Computed values

| compound | symmetry | case | method | result |
|---|---|---|---|---|
| tantalum carbide | Fm-3m, cubic | randomly distributed Mo_Ta substitutional defects, defect-to-lattice-site ratio 12.0:100, corresponding to 24% of the tantalum positions | PBEsol | shortest Mo–Mo distance 2.81 angstrom; shortest Mo–Ta distance 2.94 angstrom; shortest Mo–C distance 2.07 angstrom; shortest Ta–Ta distance 3.04 angstrom; shortest Ta–C distance 2.14 angstrom; shortest C–C distance 2.98 angstrom |
| scandium trialuminide | Pm-3m, cubic | randomly distributed Mo_Sc substitutional defects, defect-to-lattice-site ratio 5.8:100, corresponding to 23% of the scandium positions | PBEsol | shortest Mo–Mo distance 4.15 angstrom; shortest Mo–Sc distance 3.77 angstrom; shortest Mo–Al distance 2.62 angstrom; shortest Sc–Sc distance 3.96 angstrom; shortest Sc–Al distance 2.81 angstrom; shortest Al–Al distance 2.65 angstrom |